ωB97X gives C2Cl4S2 (#14) a calculated direct band gap of 9.462 eV.
HSE gives YTiHfIr2 (#119) (lattice fixed to that of YTiNbIr2) a mean density of states in a window of roughly ±0.2 eV centred on EF of 0.652 states/eV per atom.